First-principles data

[DFT (r2SCAN)] Y2Co4AlGa3 (Amm2): electronic density of states near the Fermi level (within about 0.2 eV) = 0.558 states/eV per atom
[MACE-MPA-0 (machine-learned potential)] tetragonal Fe-Pd-Cu compound FePd₂Cu (P4/mmm) (remark: without LO-TO splitting): highest phonon wavenumber at q = 0 (without LO–TO splitting) = 229 cm-1
[HSE06+D3(BJ)] triclinic Bi₂AsPSe₈ (P1): calculated min. direct gap = 1.498 eV
[r²SCAN+SOC] trigonal HgMg₂SSe₂ (P3m1): volume = 26 Å³/atom